Computed values

adsorbed layer of carbon atoms on the Si termination of hexagonal-phase MoSi$_{2}$(10$\bar{1}$1), slab cell with a surface area of 1.07 nm² by rev-vdW-DF2 (remark: the surface itself rearranges) → WF at 10.3 per nm² 4.50 eV, Bader net charge per adsorbed species (mean) at 10.3/nm² -2.20 e, WF at 11.2 per nm² 4.50 eV, Bader net charge per adsorbed species (mean) at 11.2/nm² -2.23 e
the intermediate in the aqueous cleavage of the Si-O bond of SiF-O at a corner of the cube Si8O12, whose other corners bear H (a cluster model of SiO2) by H3PO4, 3 further explicit waters, etchant at 1 mol/L, associative path; at this point: adduct by B3LYP-D4/C-PCM → Si–O distance to the leaving group 1.670 Å
amorphous InGaZnO4 with 6.9 OH per nm², surface Zn atom (bonded to 4 O; 2.5 Å below the adsorbate-free surface's top heavy atom) beside intact adsorbed SiMe2(NMe2)2, coverage 0.86 per nm² by r2SCAN+rVV10 (remark: one small patch, and a learned potential made the glass; the surface is metastable, as it has a lower form; a bond of the surface opens) → d$_{min}$(Zn–O) 1.88 Å, longest Zn–O bond length 2.04 Å
otherwise clean Si(001)-2×1, reaction SiH2Cl* → SiH2* + Cl* (decomposition of an adsorbed fragment; the group's Cl moves to a surface Si atom that is two bonds from its site, and its Si atom bonds to a surface Si atom that is bonded to its site) at neighbouring atoms of two dimers in one row (Si-SiH2Cl and Si-Cl), 2.36 nm² cell by r2SCAN+rVV10 (remark: not checked against measurements; its electronic state is in doubt) → reaction energy ΔE -0.80 eV
sapphire (Al$_{2}$O$_{3}$), tin dopant on an aluminum site, q = -1 by r2SCAN meta-GGA → tin–oxygen distance for the 3 closest oxygen neighbors 2.15 Å, k$_{stretch}$(Sn–O) for the 3 nearest O atoms 7.1 eV/Å², d(Sn–O) for the 4th–6th nearest O atoms 2.39 Å, bond-stretching force constant k between Sn and its 4th through 6th closest O atoms 1.3 eV/Å²
amorphous In-Ga-O with In:Ga = 2:1, O atom (bonded to 3 In and 1 Ga at 2.00 to 2.27 Å), defect-free, melt-quenched sample 2 by r2SCAN with semicore states (remark: such values missed their lab check; a learned potential made the glass) → ¹⁷O quadrupole coupling C_Q (eQV_zz/h) -1.90 MHz
two-atom system of uncharged Sr and La in free space, lowest-energy electronic state found by scalar-relativistic r2SCAN → ε$_{HOMO}$(R = 0.35 Å) -4.54 eV, ε$_{HOMO}$(R = 0.4 Å) -3.52 eV, ε$_{HOMO}$(R = 0.45 Å) -3.47 eV, ε$_{HOMO}$(R = 0.5 Å) -3.83 eV, ε$_{HOMO}$(R = 0.6 Å) -3.13 eV, ε$_{HOMO}$(R = 0.7 Å) -3.04 eV
gaseous Nb(OH), name: hydroxoniobium by ωB97X-D3(BJ) → ZPE correction 0.316 eV
an isolated pair of neutral Ar and Lu atoms, lowest electronic state found, relative to the separate atoms by scalar-relativistic LDA (remark: not checked against measurements) → interaction energy at a separation of 0.7 Å 548.4 eV, interaction energy at a separation of 0.8 Å 336.2 eV, interaction energy at a separation of 0.9 Å 210.0 eV, interaction energy at a separation of 1 Å 134.9 eV, interaction energy at a separation of 1.1 Å 89.25 eV, interaction energy at a separation of 1.2 Å 59.91 eV
two-atom system of uncharged S and Bi in free space, ΔE = E$_{pair}$ − ΣE_atom, lowest electronic state identified by scalar-relativistic LDA (remark: not checked against measurements; lacks spin-orbit coupling, which matters here) → interaction energy at a separation of 1.6 Å 9.693 eV, interaction energy at a separation of 1.8 Å 0.574 eV, interaction energy at a separation of 2 Å -3.244 eV, interaction energy at a separation of 2.2 Å -4.469 eV
Ti(NH$_{3}$)Br$_{2}$* → TiBr$_{2}$* + NH$_{3}$* on N/Ti-terminated TiN(100) by harmonic transition-state theory on r2SCAN+rVV10//rev-vdW-DF2 (remark: the same calculation in rev-vdW-DF2 missed its lab check on barriers) → log₁₀ of the forward rate constant k$_{f}$ (s⁻¹) at 200 °C 11.4, log₁₀ of the forward rate constant k$_{f}$ (s⁻¹) at 300 °C 11.6, log₁₀ of the forward rate constant k$_{f}$ (s⁻¹) at 400 °C 11.7, log10 of the reverse rate coefficient in s⁻¹ per surface site at 300 °C, for unit coverages of the reacting species 11.5
anatase-phase TiO$_{2}$ with 1 Sc substituted for Ti and 1 Li inserted interstitially in a cell of 8 formula units, lowest arrangement found, stress-free, space group Cmm2, the ideal anatase cell's axes a ≤ b, single domain at 0 K and fixed strain by DFT-LDA (remark: the same calculation in r2SCAN+rVV10 missed its lab check; functionals give different space groups; the cell is polar, so this may be a frozen ferroelectric's response) → ε$_{r}$ along b between E = −1 and +1 MV/cm 84.5, induced polarization ΔP along b at E = 1 MV/cm 7.39 μC cm⁻², stored energy density U under an electric field of 1 MV/cm along b 3.28 J/cm³
gaseous GeMe(OH)2, name: dihydroxo(methyl)germanium by ωB97X-D3(BJ) → net Hirshfeld charge on the Ge atom 0.40 e, Hirshfeld (stockholder) charge of the coordinated methyl group -0.04 e, least positive Hirshfeld partial charge on a hydroxide ligand -0.19 e, maximum Hirshfeld charge among the hydroxo ligands -0.17 e, Hirshfeld spin population on the Ge atom 0.64, methyl Hirshfeld spin population 0.16
an extra K atom in amorphous Ru50Ta50, relaxed from the largest voids, mean over sites by PBEsol on r2SCAN geometries (remark: the same calculation in r2SCAN missed its lab check; a learned potential made the glass; single hops understate the barrier to diffusion) → migration barrier of the lowest-energy single hop, relative to its starting site 1.26 eV
the reaction Al(N(CH3)2)(C2H5)* → Al(N(CH3)2)* + C2H5* on Al-terminated Al3Ti(110) by harmonic transition-state theory on r2SCAN+rVV10//rev-vdW-DF2 (remark: the same calculation in rev-vdW-DF2 missed its lab check on barriers) → log₁₀ of the forward rate constant k$_{f}$ (s⁻¹) at 200 °C 2.7, log₁₀ of the forward rate constant k$_{f}$ (s⁻¹) at 300 °C 4.7, log₁₀ of the forward rate constant k$_{f}$ (s⁻¹) at 400 °C 6.1
Re (single atom) / free-standing pristine 1L 1T-HfSe$_{2}$, transition state for permeation through the layer by r2SCAN+rVV10 → E$_{def}$ of the sheet 3.95 eV